We ran LAK on r2SCAN geometries on an O atom (bonded to 1 In, 1 Ga and 1 Zn at 1.84 to 2.10 Å) in a-InGaZnO₄ (cooling rate 3 K/ps) (defect-free, melt-quenched sample 1) (remark: such values missed their lab check; a learned potential made the glass; the sign means little, as η is near 1) and found that its ¹⁷O quadrupolar coupling constant C_Q is -3.59 MHz. When an O atom (bonded to 2 In and 1 Ga; 2.94 Å from the defect) at interstitial H (charge -1; as a hydroxyl; nearest metals In at 2.4 Å, In at 2.5 Å, In at 2.9 Å, Ga at 2.9 Å and Ga at 3.3 Å) in amorphous In-Ga-Zn-O (In:Ga:Zn = 3:1:1) is calculated with LAK on r2SCAN geometries (remark: such values missed their lab check; a learned potential made the glass; metals trap two of the electrons, and in HSE06 such forms are almost never as stable as charge +1), the ¹⁷O quadrupolar coupling constant C_Q is 4.84 MHz. When an O atom (bonded to 2 In and 1 Ga; 2.78 Å from the defect) at interstitial H (charge -1; as H on metal; nearest metals Ga at 1.6 Å, Ga at 2.4 Å, Zn at 2.5 Å, Zn at 3.0 Å and In at 3.5 Å) in amorphous In-Ga-Zn-O (In:Ga:Zn = 2:2:1) is calculated with HSE06 on r2SCAN geometries (remark: such values missed their lab check; a learned potential made the glass; usually not the lowest form at this charge; includes a lasting rearrangement of the glass), the ¹⁷O quadrupolar coupling constant C_Q is 5.64 MHz. When an O atom (bonded to 3 In at 2.00 to 2.11 Å) in amorphous In-Ga-Zn-O (In:Ga:Zn = 2:1:1) (defect-free, melt-quenched sample 5) is calculated with DFT (r2SCAN) (remark: such values missed their lab check; a learned potential made the glass), the ¹⁷O quadrupolar coupling constant C_Q is 4.74 MHz and the asymmetry parameter η of the electric field gradient tensor is 0.53.